DFT results

| Formula | Theory | Remark | Activation barrier from the separately adsorbed reactants [eV] |
|---|---|---|---|
| reaction Ru(C2H5)Cp(CO)2* + H* → Ru(C2H5)(CO)2* + CpH* on Ru(0001) | r2SCAN+rVV10//rev-vdW-DF2 | the same calculation in rev-vdW-DF2 missed its lab check; only an estimate, as no saddle converged | 1.08 |